Calculated properties

formula & symmetry & case & functional & remark & total magnetic moment per atom [μB/atom] \\
\hline
Ta4NbFe & C2/m & - & hybrid DFT (HSE06) & - & 0.16 \\
Mn3Co2PtNi2 & Fmm2 & biaxially strained by -1.2% in the (001) plane & HSEsol & doubtful: the run may have ended in a false, metastable or unconverged electronic or spin state & 0.00 \\
FeIr2Co & Pmmn & +2% biaxial strain in the (001) plane, other dimensions held & DFT (PBEsol) & doubtful & 0.67 \\
Nb2VC & P63/mmc & - & DFT (PBEsol) & - & 0.36 \\
Fe6CSi2 & P-62m & ferromagnetic configuration & PBEsol+SOC & - & 1.28 \\
V2Cu3Ni3 & Pmmm & +3.6% uniaxial strain along [010], other dimensions held & DFT (PBEsol) & - & 0.63 \\
Li4MnPd5 & P4/mmm & - & DFT (PBEsol) & not the ground state; doubtful: two programs disagree under PBEsol & 0.44 \\
Fe7Pt & Pmmm & in the unit cell of Fe7Ni & DFT (LDA) & - & 2.12 \\
Fe4Ir2GaSi & P-4m2 & - & HSEsol & - & 1.56 \\
TiTaCo4Ni2 & Pmm2 & in the unit cell of TiTaCo4Pt2 & DFT (LDA) & - & 0.29 \\
RuCo3 & P-6m2 & - & rVV10 & - & 1.04 \\
ZrTiVTe6 & Cm & - & rVV10 & not the ground state & 0.18 \\
Sr2CuP2O8 & C2/m & - & rSCAN & - & 0.08 \\
Mn3GaVSe8 & R3m & biaxially strained by -1% in the (0001) plane & hybrid DFT (HSE06) & doubtful & 0.54 \\
VPt7 & Fm-3m & pressure: 8 GPa & optPBE-vdW & doubtful & 0.16 \\
Mn6GaGe & P4/mmm & biaxially strained by +2% in the (100) plane & DFT (r2SCAN) & - & 0.49 \\
Cu2MoCl6 & R3 & - & HSE06+D3(BJ) & - & 0.22 \\
CsCrSe2 & R-3m & - & DD-PBE0 & - & 0.75 \\
MnSe & P63/mmc & spins up-down-up-down & mBEEF & doubtful: it relaxed to a cell whose proportions differ from the given one's by over 8% & 0.00 \\
Hf4Fe3Pt & Pmmm & ferromagnetic configuration & rMS-RPBEl & - & 0.23 \\
KRbNaHoF6 & P4/nmm & - & B3LYP & - & 0.40 \\
CuMoO4 & P4/nbm & - & vdW-DF2 & - & 0.00 \\
C4H12Br4CuN2 & C2/c & - & PBEsol+D3(BJ) & - & 0.04 \\
Cu2RhCo4Ni & P4/mmm & - & r2SCAN+SOC & - & 1.15 \\
Ti2NbVO8 & P2/m & biaxially strained by +0.5% in the (001) plane & DFT (PBEsol) & - & 0.16 \\
Ni2CoAgIn2 & Amm2 & - & DFT (PBEsol) & - & 0.35 \\
Au3Ni5 & I-4m2 & - & DFT (PBEsol) & - & 0.29 \\
VFe8 & I4/mmm & biaxially strained by -1.5% in the (001) plane & DFT (r2SCAN) & doubtful & 1.92 \\
C2CuN2Se2 & C2/m & pressure: 2 GPa & DFT (LDA) & doubtful & 0.00 \\
Rb3OsSe4 & I4/mmm & - & hybrid DFT (HSE06) & - & 0.15 \\
Cs2FeBrF6 & I4/mmm & uniaxial strain ∥ [110]: +2.4%, transverse dimensions constant & LDA+U & - & 0.50 \\
CsK2Cr3Te6 & C2/m & ferromagnetic (100) planes stacked antiferromagnetically & SCAN0 & - & 0.00 \\